According to DFT (PBEsol), Zr3Ti4N7 (C2/m) (+1.6% [001] uniaxial strain) has a mean density of states in a window of roughly ±0.4 eV centred on EF of 0.405 states/eV per atom, a strain energy per atom of 3.710 meV atom⁻¹ and a uniaxial stress (tension positive) of 6.949 GPa.